Ta3VFe4P4 [Pm] by DFT (r2SCAN) -> D_calc 10.70 g/cm3, nearest-neighbor distance averaged over all atoms 2.322 angstrom, lattice parameter along the a axis 6.037 angstrom, b-axis length 3.545 angstrom, unit cell dimension c 6.822 angstrom, angle between the a and c axes of the conventional cell 90.20 deg
Ba3SiCl2 (100) surface [Immm], 9.4 Å slab by hybrid DFT (HSE06) -> calculated Eg (direct) 0.297 eV
Cr6InSi [Pm-3], neutral Si_{In}, 32 atoms/cell by SCAN -> average DOS within approximately ±0.4 eV of the Fermi level 0.702 states/eV per atom
Nb2Co (101) surface [I4/mcm], 7.7 Å slab by DFT (PBEsol) -> average DOS within approximately ±0.2 eV of the Fermi level 1.216 states/eV per atom
YPd6Cu6 [C2/m], neutral Pd_{Cu} (site 2 of 2), 26-atom supercell, elemental reference states by MACE-MPA-0 (machine-learned potential) -> E_f 0.18 eV
MoMnIr2 [P4/mmm], neutral Mo-on-Mn antisite, 32-atom cell by DFT (PBEsol) -> mean outward NN displacement Δr around the defect 0.029 angstrom, largest host-atom relaxation distance 0.029 angstrom
CaOF [C2/m], N_{O}, doped with 25% nitrogen by vdW-DF-cx -> net spin magnetisation per cell 1 μ_B, maximum local spin moment 0.638 μ_B
BiSb5Se6Te3 [P1], neutral Vac_{Sb} (site 1 of 5), 30-atom supercell, elemental reference states by r2SCAN+D3(BJ) -> E_f 1.70 eV
La3Ag3In (001) surface [P-1], 14.6 Å slab by DFT (r2SCAN) -> average DOS within approximately ±0.2 eV of the Fermi level 0.910 states/eV per atom
Fr2KYBr6 [Fm-3m], neutral Y_{K}, 40 atoms/cell by PBEsol+SOC (remark: doubtful: the moment doesn't fit the electron count, so bands are partly filled on this k-mesh) -> net spin magnetisation per cell 1.738 μ_B, maximum local spin moment 0.601 μ_B, largest orbital moment magnitude on any atom 0.111 μ_B
Zr2Pt2GaAl [P-6m2], neutral Al vacancy, 36-atom cell by DFT (r2SCAN) -> mean outward NN displacement Δr around the defect 0.082 angstrom, largest host-atom relaxation distance 0.276 angstrom
LaPt, thin (110)-oriented layer, thickness ~13 Å, Sc replacing the outermost La atoms by PBEsol+U -> average DOS within approximately ±0.2 eV of the Fermi level 0.574 states/eV per atom